Calculated properties

## SZr2 (space group Pnnm)
DFT (PBEsol) results
rms Fermi velocity: 0.20 ×10⁶ m/s
Allen–Dynes logarithmically averaged phonon energy: 19 meV
α²F(ω)/ω-weighted RMS phonon energy: 22 meV
product λ⟨ω²⟩ of electron-phonon coupling strength and mean-square phonon energy: 200 meV²
energy below which phonons contribute 50% of the EPC constant λ: 19 meV
maximum phonon energy: 43 meV